{"formula": "W4S5Te3", "sg": "Cm", "case": "(100)-plane biaxial strain: -3.6%", "xc": "PBE+D3(BJ)", "strain energy per atom [meV atom⁻¹]": 40.16, "mean in-plane normal stress in the tension-positive convention [GPa]": -9.460}
{"formula": "TaW2", "sg": "Fmmm", "case": "(001)-plane biaxial strain: +2.4%", "xc": "MACE-MPA-0 (machine-learned potential)", "strain energy per atom [meV atom⁻¹]": 25.74, "mean in-plane normal stress in the tension-positive convention [GPa]": 9.664}
{"formula": "SnGeSi2O8", "sg": "Cmm2", "case": "uniaxially strained by +3.6% along [100], zero transverse strain", "xc": "MACE-MPA-0+D3(BJ) (machine-learned potential)", "strain energy per atom [meV atom⁻¹]": 17.50, "applied uniaxial stress (σ > 0 for tension) [GPa]": 15.77}
{"formula": "cubic CsCdCl3", "sg": "Pm-3m", "case": "-3% biaxial strain in the (001) plane", "xc": "BLYP", "strain energy per atom [meV atom⁻¹]": 10.18, "mean in-plane normal stress in the tension-positive convention [GPa]": -1.787}
{"formula": "MgZn3O4", "sg": "P3m1", "case": "(10-10)-plane biaxial strain: -0.5%", "xc": "SevenNet-0+D3(BJ) (machine-learned potential)", "strain energy per atom [meV atom⁻¹]": 0.318, "mean in-plane normal stress in the tension-positive convention [GPa]": -0.842}
{"formula": "Hf5NbC6", "sg": "C2/m", "case": "-1% biaxial strain in the (001) plane", "xc": "r2SCAN meta-GGA", "remark": "doubtful", "strain energy per atom [meV atom⁻¹]": 4.750}
{"formula": "HfZrSn2Se8", "case": "sheet, +2.4% uniaxial strain along a shortest lattice vector, other dimensions held", "xc": "PET-OMat-S (machine-learned potential)", "strain energy per atom [meV atom⁻¹]": 4.489, "uniaxial membrane stress (negative in compression) [N/m]": 1.344}
{"formula": "Ti3Pd3GeSi2", "sg": "P-62m", "case": "biaxially strained by -3.6% in the (0001) plane, cell otherwise fixed", "xc": "PET-OMat-S (machine-learned potential)", "strain energy per atom [meV atom⁻¹]": 47.46, "mean in-plane normal stress in the tension-positive convention [GPa]": -15.22}
{"formula": "SrScB4C4", "sg": "P4/m", "case": "uniaxially strained by -3% along [110], zero transverse strain", "xc": "PET-OMat-S (machine-learned potential)", "strain energy per atom [meV atom⁻¹]": 14.96, "applied uniaxial stress (σ > 0 for tension) [GPa]": -15.35}
{"formula": "CdTe", "sg": "P6422", "case": "[0001] axis strained uniaxially by -2%", "xc": "DFT (PBEsol)", "strain energy per atom [meV atom⁻¹]": 1.512, "applied uniaxial stress (σ > 0 for tension) [GPa]": -0.626}
{"formula": "α-Ta2C", "sg": "P-3m1", "case": "(0001)-plane biaxial strain: -1%", "xc": "PET-OMat-S (machine-learned potential)", "strain energy per atom [meV atom⁻¹]": 4.115, "mean in-plane normal stress in the tension-positive convention [GPa]": -4.830}
{"formula": "Ga3AlP2As2", "sg": "Amm2", "case": "[010] axis strained uniaxially by +1.2%", "xc": "GFN1-xTB (tight binding)", "strain energy per atom [meV atom⁻¹]": 0.871, "applied uniaxial stress (σ > 0 for tension) [GPa]": 1.035}
{"formula": "In5Sc3N8", "sg": "Cmm2", "case": "(010)-plane biaxial strain: +1.5%", "xc": "DFT (PBEsol)", "strain energy per atom [meV atom⁻¹]": 4.686, "mean in-plane normal stress in the tension-positive convention [GPa]": 3.477}
{"formula": "Fe2PtPd", "sg": "P4/mmm", "case": "biaxially strained by -3% in the (100) plane, cell otherwise fixed", "xc": "EAM (force field)", "strain energy per atom [meV atom⁻¹]": 31.55, "mean in-plane normal stress in the tension-positive convention [GPa]": -13.81}
{"formula": "Pd2Ni2SiGe3", "sg": "Pm", "case": "+1% biaxial strain in the (001) plane", "xc": "MACE-MPA-0 (machine-learned potential)", "strain energy per atom [meV atom⁻¹]": 1.546, "mean in-plane normal stress in the tension-positive convention [GPa]": 1.673}
{"formula": "In2PSb", "sg": "R3m", "case": "[1-100], [11-20] shear strain component = +1.5%", "xc": "vdW-DF", "strain energy per atom [meV atom⁻¹]": 0.468, "shearing stress [GPa]": 0.313}